Computed values

Calculations on $\mathrm{V_{F}}^{0}$ in LiF in I4/mmm, No. 139 (-1.6% biaxial (001) strain, 32-atom supercell, F-rich conditions) with PBEsol+D3(BJ) (remark: doubtful: it includes the strain energy of another functional's geometry) yield a formation energy of 7.2 eV. With DFT (PBEsol), we obtain for a neutral C vacancy (next to 1 Cr, 1 Ta and 4 Zr) in CrZr2TaC4 in Cmmm (32-atom cell, from the pure elements) a formation energy of 0.5 eV. With r²SCAN+D3(BJ), we obtain for a neutral Sb-on-As antisite in Y6As2SbBi3 in P-1 (36-atom cell, from the pure elements) a formation energy of 0.8 eV. With DFT-LDA, we obtain for a neutral Sn-on-Si antisite (site 5 of 5) in SnSi5C2Ge4 in P1 (24-atom cell, from the pure elements) (remark: doubtful: it includes the strain energy of another functional's geometry) a formation energy of 0.5 eV. With mBEEF, we obtain for a neutral N interstitial in CaPt2O4 in P42/mmc (28-atom cell, from the pure elements) (remark: doubtful: it includes the strain energy of another functional's geometry) a formation energy of 2.7 eV. Calculations on $\mathrm{Zn_{Al}}^{0}$ in BaZn$_2$Al in R$\bar{3}$m, No. 166 (32-atom supercell, referenced to the pure elements) with MACE-MPA-0 (machine-learned potential) yield a formation energy of 0.0 eV. Calculations on $\mathrm{V_{O}}^{0}$ (site 1 of 2) in RuAgBi$_2$O$_6$ in R3, No. 146 (30-atom supercell, referenced to the pure elements) with DFT (r2SCAN) yield a formation energy of 3.0 eV. With hybrid DFT (HSE06), we obtain for $\mathrm{Fr_{i}}^{0}$ in FrAgS in Cmcm, No. 63 (24-atom supercell, referenced to the pure elements) (remark: doubtful: it includes the strain energy of another functional's geometry) a formation energy of 3.0 eV. Calculations on $\mathrm{Pt_{Si}}^{0}$ (site 2 of 3) in La$_2$Pt$_3$SnSi$_4$ in P$\bar{4}$m2, No. 115 (30-atom supercell, referenced to the pure elements) with DFT (r2SCAN) (remark: doubtful) yield a formation energy of 1.0 eV. With DFT (r2SCAN), we obtain for $\mathrm{Pd_{Pt}}^{0}$ in Ba$_8$Pt$_2$Pd$_3$ in C2/m, No. 12 (26-atom supercell, referenced to the pure elements) a formation energy of 0.7 eV. With PET-OMat-S (machine-learned potential), we obtain for $\mathrm{V_{Ti}}^{0}$ in TiCoAl$_4$ in Amm2, No. 38 (36-atom supercell, referenced to the pure elements) a formation energy of 1.6 eV. Calculations on a neutral Ca vacancy in CaGa2O4 in Fd-3m (28-atom cell, from the pure elements) with DFT-LDA (remark: doubtful: it includes the strain energy of another functional's geometry) yield a formation energy of 9.8 eV. With hybrid DFT (HSE06), we obtain for $\mathrm{V_{In}}^{0}$ in La$_2$Sc$_2$In$_2$O in I4/mmm, No. 139 (35-atom supercell, referenced to the pure elements) (remark: doubtful: it includes the strain energy of another functional's geometry) a formation energy of 3.2 eV. With DFT (PBEsol), we obtain for $\mathrm{Sb_{i}}^{0}$ in ScSb in P6$_3$/mmc, No. 194 (32-atom simulation cell, Sb-rich chemical potentials) a formation energy of 2.1 eV. With DFT (PBEsol), we obtain for $\mathrm{Cu_{i}}^{0}$ in Ba$_2$Sr$_2$Cu in P4/mmm, No. 123 (30-atom supercell, referenced to the pure elements) a formation energy of 0.3 eV. With SevenNet-0 (machine-learned potential), we obtain for $\mathrm{Ti_{Ir}}^{0}$ in ZrTiIr$_2$Co$_2$Zn$_2$ in P$\bar{4}$m2, No. 115 (32-atom supercell, referenced to the pure elements) a formation energy of 1.6 eV. With r²SCAN-L, we obtain for $\mathrm{V_{Mo}}^{0}$ (next to 2 S and 4 Se) in NbMo$_3$S$_3$Se$_5$ in Cm, No. 8 (24-atom supercell, referenced to the pure elements) (remark: doubtful: it includes the strain energy of another functional's geometry) a formation energy of 5.0 eV. Calculations on a neutral platinum-on-bromine antisite defect in Cs2PtCl2Br2 in #25 (vs. pure elements, 28 atoms/cell) with r²SCAN+D3(BJ)-ATM yield a formation energy of 5.2 eV. With hybrid DFT (HSE06), we obtain for $\mathrm{V_{Ga}}^{0}$ in RbGaP in C2/m, No. 12 (36-atom supercell, referenced to the pure elements) (remark: doubtful: it includes the strain energy of another functional's geometry) a formation energy of 2.7 eV. Calculations on a neutral Sn vacancy (next to 4 Ge) in Sn4Ge3Si3 in Cm (30-atom cell, from the pure elements) with PET-OMat-S+D3(BJ) (machine-learned potential) yield a formation energy of -0.3 eV. With hybrid DFT (HSE06), we obtain for a neutral Ge vacancy in LaNi2GeN in C2/c (30-atom cell, from the pure elements) (remark: doubtful: it includes the strain energy of another functional's geometry) a formation energy of 2.4 eV. Calculations on $\mathrm{V_{Se}}^{0}$ (2-fold site) in GaSeS in P1, No. 1 (36-atom supercell, referenced to the pure elements) with SCAN+rVV10 (remark: doubtful: it includes the strain energy of another functional's geometry) yield a formation energy of 0.9 eV. Calculations on $\mathrm{H_{i}}^{0}$ in Nb$_2$MoGa$_2$ in P4/mbm, No. 127 (30-atom supercell, referenced to the pure elements) with DFT-LDA (remark: doubtful: it includes the strain energy of another functional's geometry) yield a formation energy of -0.8 eV. Calculations on $\mathrm{Ca_{Bi}}^{0}$ in CaIn$_2$Bi in P4/mmm, No. 123 (32-atom supercell, referenced to the pure elements) with PET-OMat-S (machine-learned potential) yield a formation energy of 0.7 eV. Calculations on $\mathrm{Te_{Zn}}^{0}$ in ZnTe in P$\bar{3}$m1, No. 164 (36-atom simulation cell, Zn-rich chemical potentials) with HSE06+D3(BJ) (remark: doubtful: it includes the strain energy of another functional's geometry) yield a formation energy of 3.5 eV. With DFT (r2SCAN), we obtain for $\mathrm{V_{Au}}^{0}$ in NiAuZn$_6$ in P4/mmm, No. 123 (32-atom supercell, referenced to the pure elements) a formation energy of 0.8 eV. Calculations on $\mathrm{V_{Te}}^{0}$ in AgNiTe$_2$ in R$\bar{3}$m, No. 166 (28-atom supercell, referenced to the pure elements) with DFT (r2SCAN) yield a formation energy of 1.0 eV. Calculations on $\mathrm{V_{Ge}}^{0}$ (site 5 of 5) in SnGe$_{11}$ in P31m, No. 157 (36-atom simulation cell, Ge-rich chemical potentials) with DFT (PBEsol) yield a formation energy of 2.2 eV. With hybrid DFT (HSE06), we obtain for $\mathrm{v_{V}}^{0}$ in ZrVSe$_4$ in P2$_1$, No. 4 (24-atom supercell, referenced to the pure elements) (remark: doubtful: it includes the strain energy of another functional's geometry) a formation energy of 4.3 eV. Calculations on $\mathrm{O_{i}}^{0}$ in Sn$_4$GeSi$_9$ in Cm, No. 8 (42-atom supercell, referenced to the pure elements) with OFR2 (remark: doubtful: it includes the strain energy of another functional's geometry) yield a formation energy of -2.7 eV. With SevenNet-l3i5 (machine-learned potential), we obtain for a neutral N vacancy (site 1 of 3) in HfZr3N2 in Cmmm (24-atom cell, from the pure elements) a formation energy of 3.6 eV. Calculations on $\mathrm{In_{Sc}}^{0}$ in Sc$_2$In$_3$GaN$_6$ in C2/m, No. 12 (36-atom supercell, referenced to the pure elements) with DFT (r2SCAN) yield a formation energy of 4.3 eV.